Computed values

rigid-ion Morse (force field) run on MgO5SrZn3 in #8 finished: shear modulus (Hill average) = 65.81 GPa, Young's modulus (Hill average) = 163.7 GPa, highest zone-centre vibration of the computed cell = 712.7 cm⁻¹, Poisson's ratio (Hill average) = 0.243, longitudinal speed of sound in a polycrystal = 5.787 km/s, transverse speed of sound in a polycrystal = 3.370 km/s
MACE-MPA-0 (machine-learned potential) run on BC3FeMn3 in #6 finished: shear modulus (Hill average) = 96.24 GPa, Young's modulus (Hill average) = 246.7 GPa, highest zone-centre vibration of the computed cell = 639.1 cm⁻¹, Poisson's ratio (Hill average) = 0.281, longitudinal speed of sound in a polycrystal = 6.737 km/s, transverse speed of sound in a polycrystal = 3.716 km/s
MACE-MPA-0 (machine-learned potential) run on As2Bi6SbSn3 in #12 finished: shear modulus (Hill average) = 16.98 GPa, Young's modulus (Hill average) = 45.38 GPa, highest zone-centre vibration of the computed cell = 114.3 cm⁻¹, Poisson's ratio (Hill average) = 0.336, longitudinal speed of sound in a polycrystal = 2.833 km/s, transverse speed of sound in a polycrystal = 1.408 km/s
PET-MAD-S 1.6 (machine-learned potential) run on BCu2GaS3Se in #9 finished: shear modulus (Hill average) = 39.06 GPa, Young's modulus (Hill average) = 101.3 GPa, highest zone-centre vibration of the computed cell = 698.2 cm⁻¹, energy of mixing from Cu2GaBSe4 and Cu2GaBS4 in the Ama2 structure = 4.738 meV/atom, Poisson's ratio (Hill average) = 0.296, longitudinal speed of sound in a polycrystal = 5.385 km/s